With optB88-vdW//rev-vdW-DF2, we obtain for SiH₃Cl* → SiH₂Cl* + H* on the Ni-terminated (100) surface of δ-Ni₂Si (b < a < c setting) with 5.7 CO/nm² preadsorbed (1.05 nm² cell) (remark: the same calculation in rev-vdW-DF2 missed its lab check on clean surfaces' barriers; the layer rearranges into a higher form than its reference, and a lower one may exist; it may split as it lands) a reaction barrier measured from the adsorbed reactant of 0.05 eV. With rev-vdW-DF2, we obtain for the surface reaction HCOOH* → HCOO* + H* on the (111) face of iridium at an initial methylcyclopentadienyl (MeCp) coverage of 1.9 nm⁻² (1.61 nm² cell) (remark: this method missed its lab check on clean surfaces' barriers; any barrier to entering the layer is left out) a transition-state energy relative to the gas-phase reactant of -0.46 eV. With PBEsol on r2SCAN geometries, we obtain for an interstitial vanadium atom in ZrSi₂ (zirconium silicide) (Cmcm) (remark: not checked against measurements) a heat of solution of V from bulk vanadium of 0.99 eV. Calculations on the reaction Ru(tmm)* → Ru(CH2C(CH)CH2)* + H* on Al/Ru-terminated RuAl(110) (tmm: trimethylenemethane) with harmonic transition-state theory on r2SCAN+rVV10//rev-vdW-DF2 (remark: the same calculation in rev-vdW-DF2 missed its lab check on barriers; the slab's lower magnetic state isn't used) yield a log10 of the forward rate constant in s⁻¹ at 200 °C of 11.1, a log10 of the forward rate constant in s⁻¹ at 300 °C of 11.5, a log10 of the forward rate constant in s⁻¹ at 400 °C of 11.7 and a log10 of the backward rate constant in site⁻¹ s⁻¹ at 300 °C and unit coverages of 8.2. With r2SCAN+rVV10, we obtain for the band of the Si-O stretch of OH bonded to Si (mixed with the motion of the slab's own bonds; bend of OH bonded to Si; the higher in wavenumber of 2 such; 2 modes per cell) at the reacting site after the step O-H* + SiMe2(NMe2)2 → O-SiMe2(NMe2)* + HNMe2 on α-cristobalite SiO2(101) with 4.9 single silanols per nm² (1.6 nm² cell) (remark: such values missed their lab check in r2SCAN+rVV10; the product may have lower forms) a lowest harmonic frequency in the band of 966 cm⁻¹ and an upper end of the band's harmonic frequency range of 973 cm⁻¹. Calculations on the Zr(Hf)-Nᵢ complex in m-HfO₂ (charge 0, spin 1/2, about C1 symmetry, nucleus: O with 3 Hf at 2.15 to 2.24 Å and 1 Zr at 2.27 Å, 2.76 Å from the atom with the most spin) with PBEsol on HSE06 geometries (remark: this charge is never the stable one) yield a ¹⁷O isotropic hyperfine coupling constant of -13.5 MHz, a ¹⁷O dipolar hyperfine coupling T (A∥ = a_iso + 2T) of -5.69 MHz, a ¹⁷O NQCC of -0.69 MHz and a local spin population from Voronoi analysis of 0.037 electrons. With B2GP-PLYP-D3(BJ)//ωB97X-D3(BJ), we obtain for the gas-phase dissociative electron attachment e⁻ + In(OH)(Me-amd)2 → In(OH)(Me-amd)⁻ + Me-amd (Me-amd: N,N'-dimethylacetamidinato) (remark: not checked against measurements) a 0 K thermochemical limit for the reaction of 1.67 eV. Calculations on a Hf atom (bonded to 6 O at 2.02 to 2.39 Å and 1 N at 2.10 Å; bonded to the added N; 1.3 Å into the monoclinic HfO2 from the interface) at an O vacancy with added N (charge -1; 0.3 Å into the monoclinic HfO2 from the interface) in a stack of monoclinic HfO₂(001) film on an amorphous SiO₂ substrate with HSE06 (remark: one small model of the interface) yield an IAO-derived net atomic charge q(Hf) in the ground state of 1.52 e. With r2SCAN+rVV10, we obtain for a single Os adatom on bare tetragonal W2N(001), of the β-Mo2N type (remark: this method missed its lab check on metal adatoms; the adatom is metastable, as it's lower once it enters or rearranges the surface; the slab's magnetism may be an artefact; the surface is metastable, as it has a lower form) an atomic adsorption energy with respect to the isolated atom (negative means binding) of -6.807 eV. Calculations on the gas-phase Co(acac)2···HN(CH₃)₂ reactant complex for protolysis to Co(N(CH₃)₂)(acac) + acetylacetone (quartet; Hacac: acetylacetone (enol), acac: acetylacetonate) with ωB97M-V//ωB97X-D3(BJ) (remark: not checked against measurements) yield a ΔH(298 K) relative to separated reactants of -59.1 kJ mol⁻¹. Calculations on Na on Sn's site next to Y on Sn's site in α-SnO (P4/nmm) (charge 0) with r2SCAN yield a Bader charge of one Sn atom 5.0 Å from the defect center of 1.32 e. With HSE06-D3(BJ)//r2SCAN+rVV10, we obtain for the etch step (*N)2ZrF2 + HF(g) → (*N)ZrF3 + *NH (HF breaking the Zr-N back bond; once the site has reacted with 1 HF; Zr in place of the reacting Si atom; the site also has a dative bond to *NH; the site also has a dative bond to *NH2) on (0001)-oriented β-Si₃N₄ covered by NH₂ and NH species at respective areal densities of 6.0 and 6.0 per nm² (1.50 nm² cell) (remark: not checked against measurements) an energy change on adsorption of the intact reactant (negative if bound) of -0.76 eV and a relative energy of the product (separated reactants = 0) of -1.25 eV. With r2SCAN+rVV10, we obtain for antipolar orthorhombic Pbca Hf₀.₅Zr₀.₅O₂ with a barium cation fraction of 3.12% and a compensating oxygen-vacancy concentration of 1.56% of O sites (clamped to the polar phase's (111) plane at +1% biaxial strain, in its own lowest orientation, one quasi-random Zr16Hf15BaO63 cell) a CN_eff(Ba) of 7.4, a mean bond distance of Ba to its bonded neighbours of 2.632 Å, a CN_eff(Hf) of 6.7, a mean bond distance of Hf to its bonded neighbours of 2.137 Å, a CN_eff(Zr) of 6.6 and a mean bond distance of Zr to its bonded neighbours of 2.154 Å. Calculations on an intermediate of the gas-phase ligand exchange Pt(CH3)3Cp + AlCl3 → Pt(CH3)3Cl + AlCpCl2 (singlet, with both the old and the new bonds) with ωB97M-V//ωB97X-D3(BJ) (remark: not checked against measurements) yield a ΔH(298 K) relative to separated reactants of -88.1 kJ mol⁻¹. Calculations on Sc(Al) in rhombohedral LaAlO₃ (net spin 1 μB at charge +1 and 0 μB at charge 0) with HISS (remark: such values missed their lab check) yield an effective mode energy in charge state +1, one-dimensional +1/0 configuration coordinate of 32 meV, an energy released on relaxing charge state 0 from the equilibrium geometry of charge state +1 to its own of 1.44 eV, a mean number of phonons emitted (Huang–Rhys factor) on relaxing in charge state 0 from the charge +1 geometry of 35, an effective mode energy in charge state 0, one-dimensional +1/0 configuration coordinate of 36 meV and an emission bandwidth at 0 K for electron capture by a center of charge +1 of 0.62 eV. Calculations on the short-circuited IrO₂(100)/Pca2_1-Hf₀.₅Zr₀.₅O₂(001)/IrO₂(100) heterostructure with each electrode terminated by its O plane (8 cation planes thick, ordered alloy, rutile IrO2 strained to fit the film, abrupt single-domain model, polarization counted from cubic fluorite, with 1 O added for each outermost cation at its top interface, polarized toward the top interface, planes counted from the interface that the polarization points away from) with r2SCAN+rVV10 (remark: not checked against measurements) yield a DOS at the Fermi level in cation layer 1 of 0.060 per eV per cation, a DOS at the Fermi level in cation layer 2 of 0.0042 per eV per cation, a DOS at the Fermi level in cation layer 3 of 0.00067 per eV per cation, a DOS at the Fermi level in cation layer 4 of 0.00030 per eV per cation, a DOS at the Fermi level in cation layer 5 of 0.0011 per eV per cation and a DOS at the Fermi level in cation layer 6 of 0.0021 per eV per cation.